At the PBE+D3(BJ) level, a B2 rubidium chloride(110) slab (16.5 Å film) (remark: doubtful: it includes the strain energy of another functional's geometry) shows a specific surface energy of 0.30 J/m2.